DFT results

monoclinic TbHO2 (010) surface, 3.6 Å thick film
functional: DFT-HSE06
calculated band gap: 3.78 eV

alpha-FeMoO4 (space group #12), Bi_Fe center (site 1 of 2), 1 out of 4
functional: OFR2
remark: doubtful: it includes the strain energy of another functional's geometry
substitution energy: 1.80 eV

ZrCu2Si2 (space group #139)
functional: DFT-PBEsol
bulk modulus: 158 GPa

CuInGa4O8 (space group #216), V_O^{0} center (next to 1 Cu and 3 Ga), 28 atoms per supercell
functional: DFT-HSE06
net spin moment of the cell: 0.000 μB
largest spin moment on one atom: 0.000 μB

InSn2Se4 (110) surface (space group #122), 10.4 Å thick film
functional: PET-MAD-S 1.6 (machine-learned potential)
surface energy: 0.31 J/m2

delafossite ScAgO2 (11-20) surface (space group #166), 6.4 Å thick film
functional: DFT-HSE06
ionization potential: 5.68 eV

Ti4CoSn (space group #124), Al_Sn center, 1 out of 4
functional: DFT-PBEsol
substitution energy: -0.30 eV

Cs2PbZn2S4 (010) surface (space group #12), 8.1 Å thick film
functional: HSE03+SOC
ionization potential: 4.53 eV

ordered ZnS0.75Se0.25 (space group #8)
functional: DFT-PBEsol
lattice constant a: 6.640 Å
lattice constant b: 3.836 Å
lattice constant c: 12.73 Å
density: 4.543 g/cm³
mean distance to the nearest neighbour: 2.330 Å
mean distance from Se to its 4 nearest neighbours: 2.405 Å

Ti2Ni2Al (space group #127)
functional: DFT-PBEsol
bulk modulus: 162 GPa

WMoAl2 (space group P4mm), (110) surface, 6.8 Å film
functional: HSE03+SOC
work function: 4.59 eV

Hf4NbN4 (space group I4/m), neutral Hf-on-Nb antisite, 36-atom cell
functional: vdW-DF3-opt1
density of states within about 0.4 eV of the Fermi level: 0.348 states/eV per atom

thortveitite-type In2Si2O7, Se_Si center, 1 out of 6
functional: HISS
calculated widest gap near the Fermi level: 4.653 eV
calculated gap between filled and empty levels: 4.653 eV

Fe5Al6 (space group #71)
functional: DFT-r2SCAN
magnetic moment: 0.67 μB/atom

hexagonal K3Bi (0001) surface (space group #194), 5.4 Å thick film
functional: HISS+SOC
electron affinity: 1.86 eV

ordered MgSn0.5Ge0.5N2 (space group #31), Si_Sn center, 1 out of 4
functional: DFT-PBEsol
substitution energy: -2.67 eV

Ba2AuIn4Ge3 (space group C222), Ga substituting for Ge (4-fold site), 1 in 9
functional: r2SCAN+SOC
remark: doubtful: it includes the strain energy of another functional's geometry
substitution energy: -0.25 eV

Ti2Te (space group I4/mmm), (101) surface, 13.0 Å film
functional: mBEEF
remark: doubtful: it includes the strain energy of another functional's geometry
surface energy: 1.63 J/m2

Ba3Fe2ZnO9 (space group #164)
functional: SevenNet-0 (machine-learned potential)
shear modulus (Hill average): 44.07 GPa
Young's modulus (Hill average): 117.5 GPa
elastic constant C11: 190.7 GPa
elastic constant C12: 87.41 GPa
elastic constant C13: 75.37 GPa
elastic constant C33: 198.7 GPa

Ru2NiAl2 (110) surface (space group #107), 8.3 Å thick film
functional: DFT-r2SCAN
mean distance to the nearest neighbour: 2.461 Å
distance between the film's outermost nuclei: 6.449 Å
shortest distance between two atoms: 2.412 Å

Nb4Mo5 (space group #139)
functional: DFT-r2SCAN
density of states within about 0.4 eV of the Fermi level: 0.577 states/eV per atom

Fe2Co3, (0001) film, about 10 Å thick ({111} on the underlying cubic axes), with Ru for the outermost Fe
functional: PBEsol+SOC
work function: 5.33 eV

NbRh (110) surface (space group #51), 6.5 Å thick film
functional: r2SCAN+rVV10
density of states within about 0.2 eV of the Fermi level: 0.957 states/eV per atom

ZnInAsTe (space group #160)
functional: DFT-HSE06
calculated widest gap near the Fermi level: 0.954 eV
calculated gap between filled and empty levels: 0.954 eV

NbMoN (100) surface (space group #129), 10.8 Å thick film
functional: DFT-HSE06
density of states within about 0.2 eV of the Fermi level: 0.381 states/eV per atom

perovskite KTaO3, Cd_K center, 1 out of 8
functional: vdW-DF3-opt2
remark: doubtful: it includes the strain energy of another functional's geometry
substitution energy: 3.74 eV

Ru2AgCu3 (space group #38)
functional: DFT-PBEsol
formation energy: 0.46 eV/atom

Ca₂KRbSb₂ (space group P4mm, tetragonal), neutral antisite Rb on the K sublattice, 24-atom cell
functional: DFT-r2SCAN
largest shift of a host atom: 0.042 Å

CaMnCl4, freestanding sheet
functional: DFT-HSE06
electron affinity: 2.84 eV

Zr3PtN (space group #63), V_Zr^{0} center (15-fold site), 30 atoms per supercell
functional: DFT-r2SCAN
largest shift of a host atom: 0.185 Å

Nb5Mo4 (0001) surface (space group #164), 8.3 Å thick film
functional: HSE12
calculated band gap: 0.00 eV

CaMgIn (100) surface (space group #129), 13.3 Å thick film
functional: HISS
work function: 3.23 eV